Relaxed structures from a DFT study of Sr on Hf's site next to Y on Hf's site in HfO2 (Pca21)

They can include metastable forms, forms that only their symmetry keeps from distorting, and reference structures, such as a clean host or a free molecule. Many lattices were held, and may come from another functional. Learned potentials proposed many of the starting structures, and made any amorphous part.

A supercell with the defect (46 Hf, 96 O, 1 Sr and 1 Y atoms, net moment 1 μB), relaxed in HSE06:
144
Lattice="-5.2461 -10.0602 5.0588 -5.2461 5.0301 -10.1176 5.2461 -5.0301 -10.1176" pbc="T T T"
Hf -0.184 -1.173 -17.717
O -1.385 -4.824 -16.464
O -1.386 0.204 -16.404
O -0.709 -2.169 -15.891
Hf -2.453 -6.175 -15.222
Hf 0.169 -3.865 -15.195
Hf -2.43 -1.17 -15.155
O -3.857 -5.202 -13.916
O -1.23 -4.837 -13.913
O -3.829 -0.185 -13.913
O -1.21 0.195 -13.89
O -2.035 -7.23 -13.382
O 0.696 -2.859 -13.401
O -4.528 -2.846 -13.354
O -1.924 -2.163 -13.349
O -4.309 -7.677 -13.175
Hf -0.204 -6.208 -12.664
Hf 2.422 -3.907 -12.719
Hf -2.757 -8.989 -12.584
Hf -5.484 -6.049 -12.572
Hf -2.79 -3.847 -12.629
Hf -0.178 -1.174 -12.641
Hf -2.801 1.18 -12.62
O 3.715 -4.984 -11.503
O -4.041 -10.253 -11.354
O 1.144 -5.306 -11.419
O -4.028 -5.189 -11.354
O -1.426 -4.852 -11.385
O -4.034 -0.188 -11.384
O -1.432 0.18 -11.375
O -1.398 -9.896 -11.336
O -0.741 -7.215 -10.862
O 1.935 -3.058 -10.931
O -5.933 -2.17 -10.856
O -5.921 -7.151 -10.764
O -3.318 -2.859 -10.822
O -0.673 -2.174 -10.835
O -3.311 2.14 -10.785
O -3.297 -7.943 -10.722
Hf 0.172 -3.912 -10.161
Hf -2.459 -11.269 -10.08
Hf -5.082 -8.877 -10.105
Hf 0.18 -8.858 -10.146
Hf -2.469 -6.218 -10.1
Hf 2.78 -6.217 -10.119
Hf -5.069 -3.834 -10.071
Hf -2.45 -1.17 -10.113
Hf -5.071 1.177 -10.108
O 1.338 -5.231 -8.867
O -3.855 -0.218 -8.858
O -6.461 0.175 -8.867
O -1.278 0.209 -8.861
O -3.848 -10.262 -8.834
O -1.227 -9.825 -8.827
O -3.841 -5.224 -8.84
O 3.887 -4.956 -8.778
O -6.458 -4.846 -8.833
O -1.216 -4.839 -8.847
O 0.89 -2.709 -8.459
O -7.122 -2.189 -8.365
O -1.876 -12.248 -8.306
O -4.543 -7.893 -8.267
O 0.707 -7.897 -8.33
O 3.339 -7.256 -8.319
O -7.164 -7.199 -8.283
O -1.936 -7.191 -8.287
O -4.517 -2.868 -8.282
O -1.878 -2.193 -8.316
O -4.549 2.153 -8.294
Hf -0.064 -11.187 -7.787
Hf -2.896 -8.854 -7.595
Hf 2.462 -8.884 -7.594
Hf -5.438 -6.175 -7.566
Hf -0.188 -6.228 -7.588
Hf -8.037 -3.871 -7.577
Hf -2.779 -3.875 -7.576
Hf 2.459 -3.932 -7.579
Hf -5.414 -1.174 -7.589
Hf -0.202 -1.143 -7.583
Hf -2.811 1.177 -7.602
O 1.243 -10.187 -6.385
O -9.159 -5.322 -6.395
O -4.112 -10.175 -6.334
O -4.011 -5.237 -6.323
O 1.217 -5.234 -6.329
O -1.393 -4.878 -6.32
O -6.61 -4.792 -6.304
O -4.013 -0.188 -6.345
O -1.395 0.19 -6.347
O -1.258 -10.128 -6.225
O -8.501 -2.713 -5.952
O -0.82 -11.477 -5.845
O -3.31 -7.922 -5.768
O 1.923 -7.876 -5.759
O -0.741 -7.3 -5.817
O -5.973 -7.162 -5.776
O -3.318 -2.879 -5.779
O 1.928 -2.87 -5.787
O -0.701 -2.197 -5.818
O -3.321 2.154 -5.765
O -5.908 -2.122 -5.734
Sr -0.001 -13.72 -5.1
Hf -7.747 -6.159 -5.051
Hf -5.068 -3.851 -5.06
Hf -2.439 -1.189 -5.071
Hf 0.221 -8.882 -5.005
Hf -5.134 -8.84 -5.045
Hf -2.456 -6.205 -5.047
Hf 0.188 -3.852 -5.043
Y -2.797 -11.37 -4.814
O -3.828 -5.183 -3.815
O -1.199 -4.85 -3.816
O -6.465 -4.833 -3.777
O -3.866 -0.227 -3.836
O -1.213 0.163 -3.841
O -4.014 -10.089 -3.675
O -1.281 -9.783 -3.717
O -9.081 -5.226 -3.713
O -4.529 -7.788 -3.276
O -1.916 -2.202 -3.298
O -1.654 -12.399 -3.171
O -7.169 -7.191 -3.215
O -1.92 -7.151 -3.23
O -4.588 -2.869 -3.228
O 0.709 -2.864 -3.244
Hf -2.82 -8.818 -2.504
Hf -5.427 -6.188 -2.512
Hf -0.161 -6.178 -2.532
Hf -2.795 -3.854 -2.539
Hf -0.162 -1.163 -2.502
O -4.028 -5.213 -1.286
O -1.396 -4.835 -1.288
O -4.02 -10.266 -1.246
O -1.43 -9.837 -1.213
O -3.34 -7.874 -0.711
O -5.938 -7.189 -0.678
O -3.332 -2.882 -0.728
O -0.702 -2.186 -0.714
Hf -2.464 -11.244 0.031
Hf -5.073 -8.916 -0.007
Hf -2.405 -6.206 -0.025
O -3.848 -10.238 1.24
O -3.818 -5.215 1.206
O -4.551 -7.918 1.805
